formula & space group & case & functional & remark & result \\
\hline
orthorhombic BiSr4Sb & Cmmm & - & MACE-MPA-0 (machine-learned potential) & - & bulk modulus B 27 GPa \\
trigonal WMo3S5Se3 & P3m1 & +1.6% biaxial strain parallel to (0001), zero out-of-plane strain & HSE06@PBE & - & calculated Eg (direct) 1.815 eV \\
tetragonal Hg2Cu2N & P4/mmm & - & LAK & doubtful: it includes the strain energy of another functional's geometry & formation energy 0.50 eV atom⁻¹ \\
tetragonal BaSrTi2O6 (BST50) & I4mm & +2.4% biaxial strain parallel to (001), zero out-of-plane strain & DFT-PBEsol & - & CBM effective mass 0.61 m0 \\